Calculations on an antimony-on-nitrogen substitution (Sb$_{\mathrm{N}}$) in alpha-GaN (charge +1, spin 1/2, about C1 symmetry, nucleus: Sb with 4 Ga at 2.40 to 2.48 Å, part of the defect and with the most spin) with HSE06 (remark: the isotropic part lacks core polarization) yield an isotropic part of the ¹²¹Sb hyperfine tensor of -159 MHz and an anisotropic ¹²¹Sb hyperfine constant b (A∥ = a + 2b) of 404 MHz.
Calculations on Sb on Si's site next to interstitial N in diamond cubic Si (space group Fd-3m) (charge +1, spin 1/2, about Cs symmetry, nucleus: Sb with 4 Si at 2.57 to 2.67 Å, part of the defect, 3.32 Å from the atom with the most spin) with r2SCAN on HSE06 geometries (remark: sensitive to the k-mesh; the isotropic part lacks core polarization; in a test radical the isotropic part was over 25% off the all-electron value) yield an isotropic part of the ¹²¹Sb hyperfine tensor of 734 MHz and an anisotropic ¹²¹Sb hyperfine constant b (A∥ = a + 2b) of -37.1 MHz.
With HSE06, we obtain for an antimony-on-nitrogen substitution (Sb$_{\mathrm{N}}$) in β-Si$_3$N$_4$ (charge -3, spin 1/2, on the N site with 3 Si at a mean 1.74 Å, about C1 symmetry, nucleus: Sb with 3 Si at 2.39 to 2.69 Å, part of the defect and with the most spin) (remark: this charge is never the stable one; the isotropic part lacks core polarization) an isotropic part of the ¹²¹Sb hyperfine tensor of -130 MHz and an anisotropic ¹²¹Sb hyperfine constant b (A∥ = a + 2b) of 271 MHz.
Calculations on an antimony-on-silicon substitution (Sb$_{\mathrm{Si}}$) in sinoite (Si$_2$N$_2$O) (charge 0, spin 1/2, about C1 symmetry, nucleus: Sb with 1 O at 1.98 Å and 3 N at 1.99 to 2.02 Å, part of the defect and with the most spin) with r2SCAN on HSE06 geometries (remark: the isotropic part lacks core polarization; in a test radical the isotropic part was over 25% off the all-electron value) yield an isotropic part of the ¹²¹Sb hyperfine tensor of 8964 MHz and an anisotropic ¹²¹Sb hyperfine constant b (A∥ = a + 2b) of 145 MHz.